Simulation summary

| Formula | Symmetry | Method | Remark | Enthalpy of formation [eV atom⁻¹] |
|---|---|---|---|---|
| CSn13 | Imm2, orthorhombic | r2SCAN meta-GGA | - | 0.22 |
| CoRh2Sn | I4/mmm, tetragonal | HSE06 hybrid DFT | doubtful: it includes the strain energy of another functional's geometry | -0.56 |